DFT results

Compound	Space group	System	Theory	Remark	Result	experiment
La2Ni2GeSi	P-6m2	-	DFT-LDA	-	lowest optical phonon frequency at Γ (imaginary shown as negative) 77.87 cm^-1	-
Pd-Ag compound PdAg2	P-3m1, #164	-	DFT-LDA	-	lowest optical phonon frequency at Γ (imaginary shown as negative) 70.89 cm^-1	-
barium aluminum oxide (BaAl2O4)	Ama2, #40	-	GGA-PBEsol	-	lowest optical phonon frequency at Γ (imaginary shown as negative) 37.46 cm^-1; average high-frequency dielectric constant 3.089; isotropically averaged refractive index n(λ → ∞) 1.758	BaAl2O4 (P63): refractive index 1.683 (at 589 nm)
Ga2In2PSb3	Cm, #8	under 1.5 GPa	r²SCAN	-	lowest optical phonon frequency at Γ (imaginary shown as negative) 38.44 cm^-1	-
Hf-Ti-Mn-Pt compound HfTiMnPt	P4mm, #99	-	PET-OMat-S (machine-learned potential)	-	lowest optical phonon frequency at Γ (imaginary shown as negative) 103.2 cm^-1	-
NaAu2AlF6	R-3	-	r²SCAN	-	lowest optical phonon frequency at Γ (imaginary shown as negative) -38.98 cm^-1; average high-frequency dielectric constant 3.038; isotropically averaged refractive index n(λ → ∞) 1.743	-
InAl3AsSb3	R3m	on the lattice of InAl3PSb3	r²SCAN	-	lowest optical phonon frequency at Γ (imaginary shown as negative) 55.35 cm^-1	-
calcium lithium arsenide (CaLiAs)	I4/mmm, #139	-	WC	-	lowest optical phonon frequency at Γ (imaginary shown as negative) 87.26 cm^-1	-
ZrSn2S4Se2	P3m1	-1.5% uniaxial strain along [11-20]	rVV10	-	lowest optical phonon frequency at Γ (imaginary shown as negative) 21.03 cm^-1	-
zinc nitride (ZnN6)	P21/c, #14	[010] axis strained uniaxially by -0.75%	rVV10	-	lowest optical phonon frequency at Γ (imaginary shown as negative) 32.18 cm^-1	-
Ru-Cu-Al compound RuCu3Al2	Cmmm, #65	at the lattice parameters of NiCu3Al2	r²SCAN	-	lowest optical phonon frequency at Γ (imaginary shown as negative) 154.6 cm^-1	-
Pd-Au-Sn compound PdAu4Sn	C2/m, #12	(010)-plane biaxial strain: +2.25%	HSE	-	lowest optical phonon frequency at Γ (imaginary shown as negative) 37.65 cm^-1	-
niobium cobalt ruthenium silicide (NbCoRuSi2)	I-4m2, #119	-	HSE	doubtful: the cells may be in different spin or electronic states, so their differences needn't come from the stated change	lowest optical phonon frequency at Γ (imaginary shown as negative) 89.54 cm^-1	-
Lu2Hf2O7	C2/m	-	MACE-MPA-0 (machine-learned potential)	-	lowest optical phonon frequency at Γ (imaginary shown as negative) 67.35 cm^-1	-
MgHg2Zn3S6	P3m1	at 0.5 GPa	GGA-PBEsol	-	lowest optical phonon frequency at Γ (imaginary shown as negative) 20.69 cm^-1	-
orthorhombic CrB	-	-	SevenNet-l3i5 (machine-learned potential)	-	lowest optical phonon frequency at Γ (imaginary shown as negative) 194.4 cm^-1	-
vanadium silicide (VSi2)	Fddd, #70	at the lattice parameters of TiSi2	HSE	-	lowest optical phonon frequency at Γ (imaginary shown as negative) 166.8 cm^-1	-
alpha-FeSi2	-	-	PET-OMat-S (machine-learned potential)	-	lowest optical phonon frequency at Γ (imaginary shown as negative) 214.2 cm^-1	-
Rh3Ag2Sb	P-3m1	+1.2% biaxial strain in the (0001) plane	GGA-PBEsol	-	lowest optical phonon frequency at Γ (imaginary shown as negative) 77.75 cm^-1	-
Cu2MgSiS4	Pmn21, #31	(001)-plane biaxial strain: +0.5%	r²SCAN	-	lowest optical phonon frequency at Γ (imaginary shown as negative) 61.46 cm^-1; average high-frequency dielectric constant 6.005; isotropically averaged refractive index n(λ → ∞) 2.450	-
Bi2STeBr2	P3m1, #156	-	r2SCAN+D3(BJ)	-	lowest optical phonon frequency at Γ (imaginary shown as negative) 18.09 cm^-1	-
CdLi2GeSe2S2	P1, #1	-	MACE-MPA-0 (machine-learned potential)	-	lowest optical phonon frequency at Γ (imaginary shown as negative) 64.81 cm^-1	-
La-Ag-Ga compound LaAg2Ga2	I4/mmm, #139	-	HSE	-	lowest optical phonon frequency at Γ (imaginary shown as negative) 55.94 cm^-1	-
FePt2	Immm	-	GGA-PBEsol	-	lowest optical phonon frequency at Γ (imaginary shown as negative) 103.5 cm^-1	-